{"formula": "rhombohedral S", "sg": "R-3", "case": "under 2 GPa pressure", "xc": "SevenNet-l3i5+D3(BJ) (machine-learned potential)", "remark": "doubtful: it relaxed to a cell whose proportions differ from the given one's by over 8%", "lowest Γ-point phonon frequency excluding acoustic modes (imaginary reported as negative) [1/cm]": 71.74}
{"formula": "hexagonal LaIrPt", "sg": "P-6m2", "xc": "BLYP", "DOS within ~0.2 eV of EF [states/eV per atom]": 0.391, "average electron speed at the Fermi level [10⁵ m/s]": 1.917}
{"formula": "cubic ScPtCoIn", "sg": "F-43m", "xc": "LDA", "formation enthalpy [eV/atom]": -0.63}
{"formula": "cubic Pd4SnBi", "sg": "F-43m", "xc": "r2SCAN", "remark": "without LO-TO splitting", "highest phonon wavenumber at q = 0 (without LO–TO splitting) [1/cm]": 272}